DFT results

When SiGe(001) covered by CaAu5 is calculated with r²SCAN, the γ_int is 0.23 J m-2.
When Nb3Sb on α-Ga2O3(11-20) is calculated with r²SCAN, the γ_int is -1.69 J m-2.
When SiGe(110) covered by IrTe2 is calculated with r²SCAN, the γ_int is 0.27 J m-2.
When ZnO(000-1) covered by TaPt2 is calculated with r²SCAN, the γ_int is 1.12 J m-2.
We ran r²SCAN on AlGaN2(10-10) covered by ScPd and found that its γ_int is -1.13 J m-2.
When N-terminated diamond(111) covered by Nb3Ir is calculated with r²SCAN, the γ_int is 5.82 J m-2.
When BAs(001) covered by NiAl is calculated with r²SCAN, the γ_int is 1.45 J m-2.
We ran r²SCAN on AlN(000-1) covered by Zr5Ge3 and found that its γ_int is 2.15 J m-2.
When AlN(10-10) covered by ScCo is calculated with r²SCAN, the γ_int is 1.56 J m-2.
When TaAl3 on AlN(10-10) is calculated with r²SCAN, the γ_int is 2.05 J m-2.
When AlN(10-10) covered by YSe is calculated with r²SCAN, the γ_int is 1.49 J m-2.
We ran r²SCAN on Mo3Si on ZnTe(001) and found that its γ_int is 1.93 J m-2.
When Si(110) covered by Lu3Si5, with Au segregated at the interface is calculated with r²SCAN, the γ_int is 0.55 J m-2.
We ran r²SCAN on ZnO(000-1) covered by HfGe and found that its γ_int is -3.45 J m-2.
We ran r²SCAN on AlN(0001) covered by YCu2 and found that its γ_int is 1.34 J m-2.
We ran r²SCAN on PtGe on AlGaN2(0001) and found that its γ_int is 1.42 J m-2.